Simulation summary

Compound; Space group; System; Functional; Remark; Density of states within about 0.4 eV of the Fermi level [states/eV per atom]; Energy relative to the unstrained cell [meV/atom]
Ag10InSn; C2/m; +1.5% biaxial strain in the (001) plane; DFT-HSE06; doubtful; 0.227; 1.393